Calculated properties

AlN, Si–vacancy complex (Si_Al–V_N), q = +1, S = 1/2, approximate Cs symmetry by r²SCAN on HSE06 geometries -> combined contribution of all aluminum atoms to the net spin magnetisation 0.37 electrons, combined contribution of all nitrogen atoms to the net spin magnetisation 0.28 electrons, combined contribution of all silicon atoms to the net spin magnetisation 0.35 electrons
ordered Hf₀.₅Zr₀.₅O₂ (Pc), Al substitutional on Hf (Al_Hf), spin-polarized, total moment 2 μB at charge state +1 and 1 μB at charge state 0 by DD-r²SCAN (remark: the same atoms are lower as another defect; the host itself traps this carrier about as well) -> charge-state transition level (+/0) referenced to the VBM 0.90 eV, charge-state transition level (+/0) under the CBM 5.43 eV
SiH2I adsorbed on Si-terminated NbSi2(10-12) precovered with 6.5 Br per nm², 1.53 nm² cell by r²SCAN+rVV10//rev-vdW-DF2 (remark: the same calculation in rev-vdW-DF2 missed its lab check on clean surfaces; the surface itself rearranges; the layer rearranges into a higher form than its reference, and a lower one may exist; a bond is so stretched that an adsorbate may be little more than its pieces; the clean surface was searched harder than the layer) -> coverage-induced change in adsorption energy from the clean surface (positive if weaker) 1.51 eV
β-Si₃N₄(0001) termination carrying 6.0 NH₂ + 6.0 NH per nm², C atom (in C2H10N3Si; bonded to 3 H and N; one of 2 alike) of the adsorbed product of the step N-SiH(NMe2)2* + N2H4 → N-SiH(NMe2)(NHNH2)* + HNMe2 (earlier: SiH(NMe2)3 binds at N-H and loses NMe2 as HNMe2), θ = 0.67 nm⁻² by r²SCAN on r²SCAN+rVV10 geometries (remark: the product may have lower forms) -> Bader effective charge of carbon in the ground state 0.37 e, Bader charge on C in the core-hole state, including the charge of the hole -0.76 e, adsorbate Bader electron gain in the core-hole state (overstates charge transfer) 0.09, range of initial-state C 1s core-level shifts among like atoms (max − min) 0.08 eV
aqueous conversion of [VF(OH)2(H2O)3] (octahedral, triplet) to [VF(OH)2(H2O)2] (trigonal bipyramidal, triplet), balanced with H2O(l) by PBE0-D3(BJ)/SMD//B3LYP-D4 with no outer waters (remark: not checked against measurements) -> standard free energy change ΔG° at 25 °C -12.0 kJ mol⁻¹
amorphous Ga2O3, Ga atom (bonded to 4 O at 1.85 to 1.90 Å), defect-free, quenched sample 5 by LAK on r²SCAN geometries (remark: such values missed their lab check; a learned potential made the glass) -> NQCC C_Q for Ga-71 -13.4 MHz
gas-phase reaction CHCCHCCO → CHCCHC + CO by r²SCAN+rVV10//PBE0-D3(BJ) (remark: not checked against measurements; a species has a lower, rearranged form) -> reaction enthalpy at 298 K 409.9 kJ mol⁻¹
MgO, Rh substitutional on Mg (Rh_Mg), charge -1, spin 1, about Oh symmetry, nucleus: Rh with 6 O at 2.28 Å, part of the defect and with the most spin by HSE06 -> net spin within the atom's Voronoi cell 1.644 electrons, Ns↑ − Ns↓ in the atom's PAW sphere 0.001 electrons, p contribution to the site's PAW-sphere spin magnetisation -0.002 electrons, d-orbital spin population in the atom's PAW sphere 1.630 electrons
amorphous InGaZnO_x (In/Ga/Zn molar ratio 1/4/1), O atom (neighbours Ga at 1.90 Å (which has 4 O), Ga at 1.93 Å (5 O), Ga at 2.01 Å (5 O), Zn at 2.05 Å (4 O); 2.34 Å from the defect) at an O vacancy (charge 0; the missing O was bonded to 1 In, 1 Ga and 2 Zn; nearest metals Zn at 1.7 Å, In at 1.7 Å, Zn at 1.8 Å, Ga at 2.4 Å and Ga at 3.6 Å) by LAK with a full core hole on r²SCAN geometries (remark: such values missed their lab check; a learned potential made the glass) -> ΔE_onset (O K-edge XAS, relative to the same atom without the defect) -0.29 eV, ΔE_centroid (O K-edge XAS, relative to the same atom without the defect) -0.22 eV
low quartz (SiO₂), Al–Sn complex (Al_Si–Sn_Si), spin-polarized, total moment 0 μB at charge state -1 and 1 μB at charge state -2 by HISS (remark: the same atoms are lower as another defect; the pair isn't bound at some charges) -> total mass-weighted distortion ΔQ (-1/-2) 5.77 amu^½ Å, max. atomic displacement, -1/-2 0.51 Å
Ta₂AlC (P6₃/mmc), Re substitutional on Al (Re_Al) by r2SCAN (remark: not checked against measurements) -> solution energy of Re relative to bulk Re and bulk Al 1.28 eV
amorphous In-Ga-Zn oxide (In:Ga:Zn = 4:1:1), O atom (bonded to 3 In at 2.06 to 2.20 Å), defect-free, quenched sample 5 by LAK on r²SCAN geometries (remark: such values missed their lab check; a learned potential made the glass) -> ¹⁷O quadrupole coupling constant (C_Q) 4.59 MHz
indium gallium oxide (amorphous, 2 In per 1 Ga), Ga atom (neighbours O at 1.82, 1.84 and 1.90 Å; H at 1.57 Å; nearest metal In at 3.04 Å; 1.57 Å from the defect) at an O vacancy holding one H (charge +1; as H on metal; the missing O was bonded to 2 In and 2 Ga; nearest metals In at 1.9 Å, Ga at 2.0 Å, In at 2.1 Å, Ga at 2.9 Å and Ga at 3.6 Å) by r2SCAN (remark: not checked against measurements; a learned potential made the glass; includes a lasting rearrangement of the glass; without the cell's charged background, about 0.2 eV higher per unit of positive charge; with the core hole its sign may differ) -> initial-state gallium 1s core-electron binding energy minus its mean value in the film without defects 0.10 eV, initial-state contribution to the Ga 1s binding energy shift, referenced to the same atom with no defect present 0.14 eV
a shorted capacitor of polar (Pca21) Hf0.5Zr0.5O2 (001) between W(110) electrodes, 8 cation planes thick, ordered alloy, bcc W strained to fit the film, abrupt single-domain model, polarization counted from cubic fluorite, with Ta in place of the metal of the electrode's first plane at its top interface by r²SCAN+rVV10 (remark: not checked against measurements; such voltages were far off in lab checks, mostly with the wrong sign) -> internal bias voltage at zero displacement field (top minus bottom electron barrier height) -0.36 V
a Si dangling bond (backed by two Si and one O) near the interface of Al2O3 on Si(001), 0.6 Å into the Si from interface 2, the lower (001) face of Si against Al2O3, total charge 0, reaction: Si-F + H2O → Si-OH + HF by r2SCAN (remark: one path at one site in one model; an end point may not be fully relaxed; the path dips below its end; not checked against measurements) -> EFS relative to isolated neutral passivated site + H₂O(g) 0.41 eV
hydroxylated m-HfO₂(1̄11) with terminal and bridging OH coverages of 2.3 and 2.3 nm⁻², C atom (in C8H20N2OTa; bonded to 3 H and C; C-C 1.52 Å; one of 2 alike) of the adsorbed product of the step O-Ta(NtBu)(NEt2)2* + H2O → O-Ta(NtBu)(NEt2)(OH)* + HNEt2 (earlier: Ta(NtBu)(NEt2)3 binds at O-H and loses NEt2 as HNEt2), θ = 0.76 nm⁻² by r²SCAN on r²SCAN+rVV10 geometries (remark: the product may have lower forms) -> Bader effective charge of carbon in the ground state 0.01 e, Bader charge on C in the core-hole state, including the charge of the hole -1.09 e, adsorbate Bader electron gain in the core-hole state (overstates charge transfer) 0.13, range of initial-state C 1s core-level shifts among like atoms (max − min) 0.20 eV
4H-SiC (P63mc), Al on Si's site next to vanadium (V, which isn't a vacancy) on Si's site, 4H polytype, charge -1, spin 1/2, on the hexagonal site of Si and the quasi-cubic site of Si, about Cs symmetry, nucleus: V with 4 C at 1.92 to 1.98 Å, part of the defect and with the most spin by DD-PBE0 on HSE06 geometries (remark: not checked against measurements) -> ⁵¹V quadrupolar coupling constant -5.64 MHz
the reaction RhCl3* → RhCl2* + Cl* on Al/Rh-terminated RhAl(110) precovered with 5.9 Cl per nm², 1.01 nm² cell by harmonic transition-state theory on r²SCAN+rVV10//rev-vdW-DF2 (remark: the same calculation in rev-vdW-DF2 missed its lab check on clean surfaces' barriers; an adsorbed state may be short-lived; the saddle has no imaginary mode on a rigid slab; may be too fast, as any rise to the separated fragments isn't counted) -> log10 of the forward rate constant in s⁻¹ at 200 °C 11.6, log10 of the forward rate constant in s⁻¹ at 300 °C 11.8, log10 of the forward rate constant in s⁻¹ at 400 °C 11.9
amorphous InGaZnO_x (In/Ga/Zn molar ratio 2/1/1), O atom (bonded to 3 In and 1 Zn; 2.75 Å from the defect) at an O vacancy (charge +2; the missing O was bonded to 2 In and 1 Ga; nearest metals In at 2.0 Å, In at 2.3 Å, Ga at 2.5 Å, In at 3.1 Å and In at 3.4 Å) by r2SCAN (remark: such values missed their lab check; a learned potential made the glass; includes a lasting rearrangement of the glass) -> ¹⁷O quadrupole coupling constant (C_Q) -1.69 MHz, quadrupole asymmetry parameter η 0.78
zinc blende Si₀.₅Ge₀.₅, Cr interstitial (Crᵢ), an ordered alloy, charge +1, spin 5/2, about Td symmetry, nucleus: Ge with 4 Si at 2.39 to 2.40 Å, 4.9 Å from the atom with the most spin, mean of 4 alike by PBEsol on HSE06 geometries (remark: the isotropic part lacks core polarization) -> isotropic ⁷³Ge hyperfine constant -1.98 MHz, anisotropic ⁷³Ge hyperfine coupling constant b (A∥ = a + 2b) -0.18 MHz
Sr:HfO₂, monoclinic P21/c, with Sr on 3.12% of cation sites, compensating V_O on 1.56% and uncompensated V_O on 3.12% of O sites, 0 GPa, Hf₃₁SrO₆₁ quasirandom supercell, single configuration by HSE06 (remark: not checked against measurements) -> min(apc, bpc, cpc) 5.129 Å, second-longest pseudocubic lattice parameter 5.183 Å, largest of the three pseudocubic cell lengths 5.299 Å
Ge (Fd3̄m), ordered alloy formed by replacing 1 out of every 16 Ge atoms with Pb, electrically neutral F4̄3m cell of Ge₁₅Pb, shear loading along [112̄] on (111), fully relaxed apart from the imposed shear by r2SCAN -> true stress in shear at 1.4% strain 0.56 GPa, true stress in shear at 3.5% strain 1.35 GPa, true stress in shear at 7% strain 2.51 GPa, true stress in shear at 10.5% strain 3.47 GPa, true stress in shear at 14% strain 4.18 GPa, true stress in shear at 17.5% strain 4.74 GPa
Si₄₂C₁₀O₆₄ model of amorphous silicon oxycarbide containing 9 at.% carbon and no hydrogen, reaction Si-O + CH3OH → Si-OCH3 + H-O of one molecule with one Si-O bond, for cleavage of one 1.67 Å bond selected for a low transition-state energy, where the attacked Si has 4 O neighbors and the departing O has 2 Si neighbors, with an Si–O–Si angle of 158° by transition-state theory on r²SCAN+rVV10 (remark: not checked against measurements; the glass is a bond-switching model; other bonds change too; may be several orders of magnitude too high; no tunnelling or back reaction) -> decadic logarithm of the rate in s⁻¹, normalised per bond, with the dissolved molecules in equilibrium with 1 bar of gas at 25 °C 2.8
amorphous InGaZnO_x (In/Ga/Zn molar ratio 1/3/2), O atom (of those within 4 Å) whose 1s level changes most at an O vacancy (charge +2) by LAK ΔSCF on r²SCAN geometries (remark: not checked against measurements; a learned potential made the glass; without the cell's charged background, about 0.2 eV higher per unit of positive charge; some sites include a lasting rearrangement of the glass) -> average O 1s chemical shift for oxygen bonded to 1 In, 2 Ga and 1 Zn (6 sites, relative to the mean oxygen binding energy in the defect-free film) 0.64 eV, average O 1s chemical shift for oxygen bonded to 1 In, 1 Ga and 1 Zn (3 sites, relative to the mean oxygen binding energy in the defect-free film) -0.05 eV, average O 1s chemical shift for oxygen bonded to 1 In, 1 Ga and 2 Zn (3 sites, relative to the mean oxygen binding energy in the defect-free film) 0.59 eV
gaseous Nb(tBu)F4, name: (tert-butyl)tetrafluoroniobium by ωB97M-V//ωB97X-D3(BJ) (remark: not checked against measurements) -> IP_vert 9.98 eV, vertical electron affinity EA_v 1.12 eV, adiabatic electron affinity (AEA) 1.73 eV, vertical detachment energy (VDE) of the anion 2.20 eV
uncovered (0001) face of ruthenium, band of the bend of CH bonded to two C and two Ru (mixed with the bend of CH bonded to two C and Ru; skeletal bend at CH bonded to two C and two Ru; the lower in wavenumber of 2 such; one mode per cell) at the reacting site before the step C5H5* → C5H4* + H* (earlier: Cp is adsorbed alone), 1.0 nm² surface cell by rev-vdW-DF2 (remark: not checked against measurements) -> IIR per cell (E ⊥ surface) 7.6 km/mol
sapphire (Al₂O₃), C–F complex (C_O–F_O), lowest-energy structure taken separately for each charge by DD-r²SCAN (remark: the pair may not be bound; not checked against measurements) -> relaxation volume ΔV_rel of the +2 charge state, Fermi energy at the valence band edge 7.8 Å³, V_rel (q = +2, EF = CBM) 23.9 Å³
breaking of the Si–O bond in the SiO₂ model compound Si(OSiH₃)₃-OH by the HO₂⁻ ion (its O–O bond remaining unbroken) under aqueous conditions, 3 extra explicit H2O, [etchant] = 1 M, associative alternative to the lowest pathway found by ωB97M-V/C-PCM//B3LYP-D4 (remark: this method missed its lab check) -> ΔG‡ at 25 °C (maximum rise in G from the reactants or any prior minimum) 70.4 kJ mol⁻¹
BN (P6₃mc), wurtzite phase, under pure shear stress on the (101̄0) plane in the [1̄21̄0] direction by PBEsol (remark: not checked against measurements) -> shear strain (engineering) at peak stress 26.2 %
elementary step Rh(CH₂CHCH₂)(CO)₂* → Rh(CH₂CHCH₂)(CO)* + CO* on Rh(111) at an O precoverage of 7.9 nm⁻², supercell area of 1.01 nm² by harmonic transition-state theory on r²SCAN+rVV10//rev-vdW-DF2 (remark: the same calculation in rev-vdW-DF2 missed its lab check on clean surfaces' barriers; the saddle has no imaginary mode on a rigid slab; the layer rearranges into a higher form than its reference, and a lower one may exist; the search may have missed a lower arrangement of the layer; the slab's lower magnetic state isn't used; may be too fast, as any rise to the separated fragments isn't counted) -> log10 of the reactive sticking coefficient at 300 °C, neglecting site blocking by the layer 0.0
indium zinc oxide (amorphous, 1 In per 5 Zn), Zn atom (bonded to 4 O at 1.88 to 2.03 Å), quenched sample no. 3, free of defects by r²SCAN with semicore states (remark: such values missed their lab check; a learned potential made the glass) -> ⁶⁷Zn NMR quadrupolar coupling parameter C_Q 34.1 MHz
O-vacancy–2F complex near the interface of a SiO₂ overlayer on the polar GaN faces, 1.4 Å deep in a-SiO₂ on N-face GaN (0001̄), interface 2 by HSE06 (remark: one site in one model; includes a wider rearrangement of the stack; not checked against measurements) -> binding energy w.r.t. 2 gas-phase F atoms (positive when bound), Fermi level at the valence band edge of GaN 4.48 eV, binding energy w.r.t. 2 gas-phase F atoms (positive when bound), mid-gap Fermi level of GaN 7.69 eV